DFT results

r2SCAN+rVV10 run on clean GaN(10-10), reaction NH3(g) → NH2* + H* (dissociative adsorption; NH2 goes to the Sc atom and H to the N atom) at two bonded surface atoms (bare Sc and bare N), 1.32 nm² cell finished: length of the new N-Sc bond in the product = 2.00 Å, length of the new H-N bond in the product = 1.02 Å